H loss from cyclo[C(CH₂)CHCHCHCH]* to the surface, giving cyclo[C(CH)CHCHCHCH]* + H*, on Ru(0001) was studied in harmonic transition-state theory on r2SCAN+rVV10//rev-vdW-DF2 (remark: the same calculation in rev-vdW-DF2 missed its lab check on barriers), where its log10 k_fwd (s⁻¹) at 200 °C equals 7.2, its log10 k_fwd (s⁻¹) at 300 °C equals 8.3, its log10 k_fwd (s⁻¹) at 400 °C equals 9.0, its log10 of the reverse rate coefficient in s⁻¹ per surface site at 300 °C, for unit coverages of the reacting species equals 7.7 and its common logarithm of the reaction probability per molecule striking the surface from the gas at 300 °C equals 0.0.

chain-C6(ad) → CCCCC(ad) + C(ad) on molybdenum (110) (chain-C6: a chain of bare carbon atoms) was studied in harmonic transition-state theory on r2SCAN+rVV10//rev-vdW-DF2 (remark: the same calculation in rev-vdW-DF2 missed its lab check on barriers), where its log10 k_fwd (s⁻¹) at 200 °C equals -3.2, its log10 k_fwd (s⁻¹) at 300 °C equals -0.3, its log10 k_fwd (s⁻¹) at 400 °C equals 1.8 and its log10 of the reverse rate coefficient in s⁻¹ per surface site at 300 °C, for unit coverages of the reacting species equals -1.3.